{"compound": "Si₃C", "space_group": "P3m1, #156", "system": "neutral vacancy on the Si sublattice (site 1 of 9), 36-atom cell", "method": "DFT-r2SCAN", "average outward relaxation of the first-neighbor shell around the defect [angstrom]": -0.457, "largest displacement of a host atom [angstrom]": 0.469}
{"compound": "Sc2InY2N5", "space_group": "Immm", "system": "(010) surface, 7.0 Å film", "method": "revTPSS", "valence band maximum below the vacuum level [eV]": 3.58}
{"compound": "dolomite CaMgC₂O₆", "system": "Ga incorporated on the C sublattice, 1 in 8", "method": "vdW-DF-C09", "total magnetic moment per cell [Bohr magnetons]": 1, "maximum local spin moment [Bohr magnetons]": 0.199}
{"compound": "Ga₅P₂As₂Sb", "space_group": "Cm, #8", "method": "PBE0@PBE", "calculated band gap [eV]": 1.94}
{"compound": "4H-SnS₂", "system": "two-dimensional (2D) nanosheet, 1 layer", "method": "HSE06@PBE", "conduction band minimum below the vacuum level [eV]": 4.93, "measured": "SnS2 (P-3m1): electron affinity = 4.24 eV"}
{"compound": "indium gallium aluminum oxide InGaAl₂O₆", "space_group": "Cm, #8", "method": "DFT-PBE", "heat of formation [eV/atom]": -2.27}
{"compound": "corundum-type In₂O₃", "space_group": "R-3c, #167", "method": "PBE0@PBE", "calculated direct gap E_g,dir [eV]": 3.132, "measured": "In2O3 (cubic, Ia-3): band gap = 2.8 eV (direct)"}
{"compound": "Nb₂SbO₇F", "space_group": "Amm2, #38", "method": "DFT-PBE", "average nearest-neighbor distance around Nb (CN = 6) [angstrom]": 2.014}
{"compound": "cubic SrF₂", "space_group": "Fm-3m, #225", "system": "(111) slab, 16.9 Å film", "method": "DFT-PBE", "conduction band minimum below the vacuum level [eV]": 1.35}
{"compound": "Zr₄C₃N", "space_group": "Pm-3m, #221", "method": "DFT-PBE", "Voigt–Reuss–Hill shear modulus [GPa]": 174.1, "Hill-averaged Young's modulus [GPa]": 417.4, "excess enthalpy over a mechanical mixture of Fm-3m ZrN and Fm-3m ZrC [meV atom⁻¹]": -39.74}
{"compound": "WSSe", "space_group": "P-3m1", "system": "sheet, 2 layers", "method": "PBE+D3(BJ)", "conduction band minimum below the vacuum level [eV]": 4.22}
{"compound": "δ-WN", "space_group": "P-6m2", "system": "(11-20) surface, 10.0 Å film", "method": "PET-OMat-S (machine-learned potential)", "surface energy σ [J m⁻²]": 1.76}
{"compound": "Al₃As₂Sb", "space_group": "I-4m2, #119", "system": "neutral vacancy on the Sb sublattice, 30-atom cell, from the pure elements", "method": "PET-OMAD-S (machine-learned potential)", "E_form [eV]": 2.31}
{"compound": "sodium manganese cobalt arsenide Na₂MnCoAs₂", "space_group": "P-4m2, #115", "system": "neutral vacancy on the Co sublattice, 24-atom cell", "method": "DFT-PBEsol", "remark": "doubtful", "N(E) within ~0.4 eV of E_F [states/eV per atom]": 0.517, "spin polarization around the Fermi energy [%]": 19.53, "total magnetic moment per cell [Bohr magnetons]": 8.472, "maximum local spin moment [Bohr magnetons]": 2.708}
{"compound": "L10 CoNi", "space_group": "P4/mmm", "system": "(110) surface, 5.1 Å film", "method": "DFT (LDA)", "electron work function [eV]": 4.79}
{"compound": "gallium aluminum phosphide GaAlP₂", "space_group": "R3m, #160", "method": "DFT-PBEsol", "a-axis length [angstrom]": 3.839, "cell length c [angstrom]": 19.33}
{"compound": "zinc blende SnGe", "system": "(110) slab, 10.8 Å film, hydrogen-capped", "method": "DFT (LDA)", "remark": "doubtful: it includes the strain energy of another functional's geometry", "surface formation energy with respect to the bulk and H₂ molecules [J m⁻²]": 0.374}
{"compound": "HfSn₂S₅Se", "space_group": "Cm, #8", "system": "two-dimensional (2D) nanosheet, 1 layer", "method": "PET-OMAD-S+D3(BJ) (machine-learned potential)", "heat of formation [eV/atom]": -0.75}
{"compound": "Al5Cu4Ni", "space_group": "C2/m", "method": "DFT-PBEsol", "N(E) within ~0.4 eV of E_F [states/eV per atom]": 0.245, "excess enthalpy over a mechanical mixture of C2/m AlCu and C2/m AlNi [meV atom⁻¹]": -6.814}
{"compound": "WSi₃C₄", "space_group": "P3m1, #156", "method": "PET-MAD-S 1.6 (machine-learned potential)", "bulk modulus B [GPa]": 221}
{"compound": "L12-ordered Fe₃Pt", "system": "(111) slab, 6.5 Å film", "method": "DFT-r2SCAN", "remark": "doubtful: it includes the strain energy of another functional's geometry", "surface energy σ [J m⁻²]": 2.07}
{"compound": "AlScGaN3", "space_group": "I4mm", "system": "(110) surface, 8.6 Å film", "method": "PW91", "conduction band minimum below the vacuum level [eV]": 2.65}
{"compound": "molybdenum rhenium sulfide MoReS₄", "system": "two-dimensional (2D) nanosheet", "method": "DFT-PBEsol", "a-axis length [angstrom]": 3.079, "b-axis lattice constant [angstrom]": 5.456, "⟨d_NN⟩ [angstrom]": 2.379, "thickness between the outermost atoms [angstrom]": 3.301, "average nearest-neighbor distance around Re (CN = 6) [angstrom]": 2.384}
{"compound": "sodium tantalum niobium oxide Na₂TaNbO₆", "space_group": "R3, #146", "method": "MACE-MPA-0+D3(BJ) (machine-learned potential)", "atomic volume [A^3/atom]": 12.1}